Pt diffusion along the coincidence interface of Cu(111) with Si-terminated 3C-SiC(111), matched at 13:9 surface cells, rotated by 13.9°, SiC strained by -1.4% and -1.4% | r²SCAN (remark: this method missed its lab check; an idealized interface) | migration barrier of the pair of substitutional Pt and a vacancy on Cu sites (along [-101]) 1.13 eV | migration barrier of the pair of substitutional Pt and a vacancy on Cu sites (along [1-21]) 1.13 eV